Computed values

Calculations on a Br atom (in Br4Ti; bonded to Ti, and to Mo of the surface; one of 2 alike) of reacted TiBr4 (split into Br2Ti (on Mo) and 2 × Br (on Mo)) on pristine molybdenum (110) substrate (areal coverage of 0.89 per square nanometer) with RPBE ΔSCF on r²SCAN+rVV10 geometries (remark: its lab check passed, but had no case like this; other products may be lower) yield a core-level Br 3d5/2 binding energy (from the Fermi level, calibrated to one measured line) of 69.39 eV.
With r²SCAN ΔSCF on r²SCAN+rVV10 geometries, we obtain for a Br atom (bonded to Ti, and to Rh of the surface) of intact adsorbed TiBr4 on pristine rhodium (111) substrate (areal coverage of 1.01 per square nanometer) (remark: its lab check passed, but had no case like this; partly dissociated, with a bond stretched by over 18%) a core-level Br 3d5/2 binding energy (from the Fermi level, calibrated to one measured line) of 68.80 eV.
With r²SCAN ΔSCF on r²SCAN+rVV10 geometries, we obtain for a Br atom (bonded to C of the surface; accepting an H bond from O) of reacted HBr (split into CH3Br (with CH3 from the slab, with no bond to the surface) and H (on O)) on (101) face of alpha-cristobalite (SiO2) bearing 4.9 OCH3 groups per square nanometer (areal coverage of 0.61 per square nanometer) (remark: its lab check passed, but had no case like this; other products may be lower) a core-level Br 3d5/2 binding energy (from the vacuum level of the adsorbate-free surface, calibrated to one measured line) of 75.41 eV.
With RPBE ΔSCF on r²SCAN+rVV10 geometries, we obtain for a Br atom (bonded to Si, and to Ir of the surface; one of 3 alike) of intact adsorbed SiBr4 on pristine iridium (111) substrate (areal coverage of 0.98 per square nanometer) (remark: its lab check passed, but had no case like this; at best metastable, as a reacted form is lower) a core-level Br 3d5/2 binding energy (from the Fermi level, calibrated to one measured line) of 68.80 eV.